First-principles data

r2SCAN meta-GGA run on D03-ordered Fe3Co finished: shear modulus = 100 GPa, E-modulus = 258 GPa
r2SCAN meta-GGA run on ThIr3Si2 [Imma] finished: shear modulus = 110 GPa, E-modulus = 284 GPa
r2SCAN meta-GGA run on ScBeGe [P63/mmc] finished: shear modulus = 85 GPa, E-modulus = 200 GPa
r2SCAN+rVV10 run on Cu3TeS3I [R3m] finished: shear modulus = 12 GPa, E-modulus = 33 GPa
r2SCAN meta-GGA run on Y2NbB4N [P6_3/mmc] finished: shear modulus = 181 GPa, E-modulus = 421 GPa
r2SCAN+rVV10 run on HfGeTe4 [Cmc21] finished: shear modulus = 21 GPa, E-modulus = 50 GPa
r2SCAN meta-GGA run on Lu7Ir5Te8 [Amm2] finished: shear modulus = 37 GPa, E-modulus = 96 GPa
r2SCAN+rVV10 run on LaAuSn [F-43m] finished: shear modulus = 32 GPa, E-modulus = 84 GPa
r2SCAN+U run on FeAl(BO3)2 [R-3] finished: shear modulus = 124.4 GPa, E-modulus = 312 GPa
r2SCAN+rVV10 run on TlCoMn3O8 [P-3m1] finished: shear modulus = 34 GPa, E-modulus = 87 GPa
r2SCAN meta-GGA run on SrCa(CO3)2 [Pmc2_1] finished: shear modulus = 31 GPa, E-modulus = 81 GPa
r2SCAN meta-GGA run on TiRuP [P-62m] finished: shear modulus = 109.3 GPa, E-modulus = 284 GPa